Task: estimate the HISS result for Cr3V2 (I4/mmm).
Answer: computed band gap 0.0 eV